DFT results

Crystal, Symmetry, System, Functional, Remark, Result
Ga3Al5N8, Pm, "Mg substituting for Al (site 3 of 4), 1 in 10", HSEsol, doubtful, net magnetic moment of the simulation cell (spin only) 0.262 μ_B; largest local magnetic moment (spin contribution) 0.059 μ_B
zinc-blende indium(III) arsenide, "F-43m, cubic", "neutral vacancy on the indium sublattice (V(In)), 32-atom supercell", HSE06, -, net magnetic moment of the simulation cell (spin only) 3 μ_B; largest local magnetic moment (spin contribution) 0.223 μ_B
Nb3WMo2Co7, "R3m, rhombohedral", "silver incorporated on the molybdenum sublattice (Ag(Mo)) (8-fold site), site fraction 1/8", PBEsol, doubtful, net magnetic moment of the simulation cell (spin only) 2.245 μ_B
RbH4VO2F4, "C2/c, monoclinic", "neutral vacancy on the fluorine sublattice (v(F)) (site 2 of 2), 24-atom supercell", LDA+U, -, net magnetic moment of the simulation cell (spin only) 5 μ_B; largest local magnetic moment (spin contribution) 2.600 μ_B